Computed values

When the (100) facet of Li₃ClI₂ [Imm2] (6.4-Å-thick slab) is calculated with r²SCAN, the EA is 1.51 eV.

We ran PBEsol on Hg₈S₆TeSe [Cm] and found that its E_mix (ref. Hg₄S₃Te and Hg₄S₃Se, both Pm) is 0.668 meV atom⁻¹.

When the (101̄0) facet of Y₂Pt₃Cu [P6₃/mmc] (4.7-Å-thick slab) is calculated with SevenNet-l3i5 (machine-learned potential), the E_surf is 1.10 J/m^2.

We ran optB86b-vdW on Pb₇GaSn [P312] and found that its heat of formation is 0.00 eV atom⁻¹.